Calculated properties

Mo (Im-3m), interstitial F at the 1/2⟨111⟩ 71° mixed dislocation, Burgers vector 1/2⟨111⟩, line along ⟨111⟩, glide plane (110), one defect per 8.1 Å of line; RPBE on PBEsol geometries (remark: the same calculation in r2SCAN missed its lab check in other metals); segregation energy to the dislocation, sign chosen so that positive means attraction: 2.89 eV
silicon (#227), substitutional Rh on the Si site at the 30° Shockley partial dislocation, Burgers vector 1/6⟨112⟩, line along ⟨110⟩, glide plane (111), core structure: glide set, with its core atoms paired along the line, one defect per 15.4 Å of line; HSE06 on r2SCAN geometries (remark: the same calculation in r2SCAN missed its lab check); defect–dislocation binding energy at midgap EF, q = -1 at the core and q = +1 in the bulk, positive for attraction: 0.80 eV; defect–dislocation interaction energy at defect charge q = +1, with attraction counted as positive: 0.22 eV; defect–dislocation interaction energy at defect charge q = 0, with attraction counted as positive: 0.64 eV; defect–dislocation interaction energy at defect charge q = -1, with attraction counted as positive: 1.11 eV